interstitial H in amorphous In-Sn oxide (In:Sn = 5:1), 155-atom sample no. 5 by DFT-HSE06 (remark: a learned potential made the glass; the activation energy is too high, to judge by measurements on In-Ga-Zn oxides) => long-range migration barrier from the lowest-energy site, charge state +1 1.41 eV
interstitial H in amorphous In-Ga-Sn-Zn oxide (In:Ga:Sn:Zn = 2:1:1:2), mean over samples by HSE06 (relaxed in HSE06) (remark: a learned potential made the glass; the activation energy is too high, to judge by measurements on In-Ga-Zn oxides) => long-range migration barrier from the lowest-energy site, charge state +1 1.38 eV